{"compound": "(101) L10 PdPt surface", "system": "13.5 Å slab", "method": "PBE", "remark": "doubtful: it includes the strain energy of another functional's geometry", "surface energy [J/m²]": 1.35}
{"compound": "LiSiNO", "space_group": "Pca21", "system": "(100) surface, 5.2 Å film", "method": "PBE", "surface energy [J/m²]": 1.30}
{"compound": "(10-10) hexagonal diplatinum silicide surface", "system": "22.5 Å slab", "method": "r2SCAN+rVV10", "remark": "doubtful: it includes the strain energy of another functional's geometry", "surface energy [J/m²]": 1.86}
{"compound": "BaNCSCl", "space_group": "P21/m", "system": "(010) surface, 6.9 Å film", "method": "PBEsol", "surface energy [J/m²]": 0.32}